DFT results

At the transition-state theory on rev-vdW-DF2//r²SCAN+rVV10 level, the reaction [C4H9O3P]H* + Hf(OtBu)4 → [C4H9O3P]Hf(OtBu)3* + tBuOH (Hf(OtBu)4 = tetrakis(tert-butoxo)hafnium) at a full inhibitor layer of butylphosphonic acid (bound by BuPO3H2 + OH* → PC4H10O3* + H2O; 3.4 per nm²) on OH-terminated amorphous SiO₂ (4.1 OH nm⁻²) (in-plane cell area 1.45 nm², pressure of the gas 10 Pa) (remark: not checked against measurements; from a constrained structure, not a true saddle; one patch of a glass that a learned potential made; the slab has a lower form; the top may be a constrained point on the way into the layer; with estimated vibrations) shows a log10 of the reactive uptake coefficient at 250 °C of -12.0.
At the transition-state theory on r²SCAN+rVV10 level, the reaction O-H* + HfCp2Cl2 → O-Hf(C5H5)2Cl* + HCl (HfCp2Cl2 = dichlorobis(cyclopentadienyl)hafnium) on amorphous Al2O3 with 7.2 OH per nm² (1.11 nm² cell, gas at 10 Pa) (remark: this method missed its lab check on sticking probabilities; no saddle was found; one patch of a glass that a learned potential made; the slab has a lower form; with estimated vibrations) shows a log10 of the reactive uptake coefficient at 250 °C of 0.0.